First-principles data

compound & space group & case & measured & method & remark & result \\
\hline
AlSiCN & P3m1 & uniaxially strained by -2.4% along [11-20] & - & r2SCAN & - & lattice constant a 3.084 Å; lattice constant c 5.035 Å; density 3.297 g/cm³; mean distance to the nearest neighbour 1.837 Å; shortest distance from Al to its first shell of neighbours 1.884 Å; longest distance from Al to its first shell of neighbours 1.998 Å \\
Ga2AlN2P & Imm2 & - & - & r2SCAN & - & lattice constant a 3.391 Å; lattice constant b 10.14 Å; lattice constant c 4.789 Å; density 4.548 g/cm³; mean distance to the nearest neighbour 1.989 Å; mean distance from P to its 4 nearest neighbours 2.296 Å \\
MnGaSn & I4mm & +0.5% (001) biaxial strain & - & r2SCAN & - & lattice constant a 3.540 Å; lattice constant c 8.894 Å; density 7.251 g/cm³; mean distance to the nearest neighbour 2.837 Å; shortest distance from Ga to its first shell of neighbours 2.830 Å; longest distance from Ga to its first shell of neighbours 2.969 Å \\
AgSb3O6 & P2/m & - & - & PBEsol & doubtful & lattice constant a 4.117 Å \\
BaCN2 & R-3m & -0.5% (0001) biaxial strain & unstrained BaCN2 (orthorhombic, Pn21a or Pnma): density 3.11 g/cm³ (single crystal, X-ray density, X-ray diffraction) & HSE06 & - & lattice constant a 4.276 Å; lattice constant c 15.38 Å; density 3.628 g/cm³; mean distance to the nearest neighbour 1.624 Å; shortest distance from C to its first shell of neighbours 1.229 Å; longest distance from C to its first shell of neighbours 1.229 Å \\
TiCrRu5Ir & Amm2 & at 8 GPa & - & r2SCAN & - & lattice constant a 3.739 Å; lattice constant b 7.551 Å; lattice constant c 7.532 Å; density 12.45 g/cm³; mean distance to the nearest neighbour 2.584 Å; shortest distance from Cr to its first shell of neighbours 2.550 Å \\
La2O2ClI & P4mm & - & - & HSE06 & - & lattice constant a 4.099 Å; lattice constant c 8.500 Å; density 5.489 g/cm³; mean distance to the nearest neighbour 2.694 Å; mean distance from Cl to its 8 nearest neighbours 3.240 Å \\
La2Pd2PAsO2 & P4mm & - & - & PBEsol & - & lattice constant a 4.166 Å; lattice constant c 8.159 Å; density 7.372 g/cm³; mean distance to the nearest neighbour 2.389 Å \\
TlGa3Al2P6 & P3m1 & - & - & r2SCAN & - & lattice constant a 3.909 Å; lattice constant c 19.43 Å; density 4.219 g/cm³; mean distance to the nearest neighbour 2.384 Å \\
Ga4NP2Sb & P3m1 & - & - & r2SCAN & - & lattice constant a 3.805 Å; lattice constant c 12.67 Å; density 4.982 g/cm³; mean distance to the nearest neighbour 2.246 Å; shortest distance from N to its first shell of neighbours 1.948 Å; longest distance from N to its first shell of neighbours 1.948 Å \\
Cu2GaAlO4 & Pmma & - & - & r2SCAN & - & lattice constant a 11.36 Å; lattice constant b 2.904 Å; lattice constant c 5.044 Å; density 5.743 g/cm³; mean distance to the nearest neighbour 1.876 Å \\
Mg2Hg2SSe3 & P3m1 & - & - & HSE06 & - & lattice constant a 4.258 Å; lattice constant c 13.76 Å; density 5.524 g/cm³; mean distance to the nearest neighbour 2.561 Å \\